With PBEsol+DMFT, we obtain for VAsSiO (Pmma) a largest lasting moment of a d shell in the paramagnet of 1.672 μB and a largest instantaneous moment of a d shell of 2.352 μB.
Calculations on MoNiAg2Al6 (Amm2) (pressure: 3 GPa) with r²SCAN yield a density of states within about 0.2 eV of the Fermi level of 0.282 states/eV per atom.
With r²SCAN, we obtain for ScAuHg (P4/mmm) (using the ScAuAg cell parameters) a bulk modulus of 145 GPa.
With r2SCAN+D3(BJ), we obtain for dimorphite (As4S3) (Pnma) (at 2 GPa) a hole mass (harmonic mean over directions) of 0.554 m_e.
Calculations on FeAsO4 (C2) (using the FePO4 cell parameters) with LC-ωPBE yield a magnetic moment of 0.0 μB per atom.
Calculations on PtV2Se6 (C2/m) ((010)-layered antiferromagnetic order) with r2SCAN+D3(BJ) yield a magnetic moment of 0.0 μB per atom.
Calculations on ordered Hf0.5Ti0.5O2 (P-421m) (+1% (001) biaxial strain) with GGA-PBEsol yield a strain normal to the (001) plane of -0.594 %.
Calculations on NaLiCuF6 (P-31m) with GGA-PBEsol yield a theoretical band gap of 0.0 eV.